According to r2SCAN, intermetallic Tb4HfAl15 (space group R-3m) has a mean interband ε2 from 800 to 2500 nm of 45.